ωB97M-V/SMD//B3LYP-D4 with no outer waters gives aqueous [Cu(H3SiO4)(H2O)] (linear, singlet, ligand bound by 1 O, protonated at O ×3; ligand, in any protonation state: silicate) a partial charge on Cu from IAO population analysis of 0.73 e, an intrinsic atomic orbital (IAO) charge of the H3SiO4 ligand of -0.84 e, an aqua ligand charge (IAO) of 0.11 e and a q_IAO(most positive H) of 0.446 e.

LAK + Boltzmann transport with a constant mean free path predicts that Zr3Hg (Pm-3n) (r²SCAN geometry) (remark: not checked against measurements) has a transverse orbital magnetoresistance Δρ/ρ at Bλ = 100 T nm (averaged over three axes) of 2.0 %, a transverse orbital magnetoresistance Δρ/ρ at Bλ = 1000 T nm (averaged over three axes) of 44 %, a longitudinal orbital MR ratio [ρ(B) − ρ(0)]/ρ(0) at Bℓ = 100 T nm, three-axis mean of 1.2 % and a longitudinal orbital MR ratio [ρ(B) − ρ(0)]/ρ(0) at Bℓ = 1000 T nm, three-axis mean of 23 %.

ωB97M-V//ωB97X-D3(BJ) predicts that the exchange reaction BBr3(g) + Zn(C2H5)2(g) → BBr2CH2CH3(g) + Zn(C2H5)Br(g) (remark: not checked against measurements) has an enthalpy of reaction at 298 K of -141.1 kJ mol⁻¹, a reaction Gibbs energy Δ_rG at 100 °C and 1 bar of -142.3 kJ mol⁻¹, a reaction Gibbs energy Δ_rG at 200 °C and 1 bar of -142.6 kJ mol⁻¹, a reaction Gibbs energy Δ_rG at 300 °C and 1 bar of -142.9 kJ mol⁻¹ and a reaction Gibbs energy Δ_rG at 400 °C and 1 bar of -143.1 kJ mol⁻¹.

PBEsol ΔSCF on r2SCAN+rVV10 geometries predicts that an O atom (in C9H17HfN2O3; bonded to H and O; donating an H bond to O) of the adsorbed product of the step O-Hf(C5H5)(NMe2)2* + O3 → O-Hf(C5H5)(NMe2)(NMeCH2-OOOH)* (earlier: HfCp(NMe2)3 binds at O-H and loses NMe2 as HNMe2) on (101) surface of α-cristobalite SiO2 with a single-silanol density of 4.9 nm⁻² (0.61 nm⁻² coverage) (remark: not checked against measurements; the product may have lower forms; less sure, as electrons probably drifted into a level that the hole pulls down) has a chemical shift ΔE_b of the oxygen 1s binding energy relative to oxygen bonded to oxygen in O3 vapour of -2.73 eV.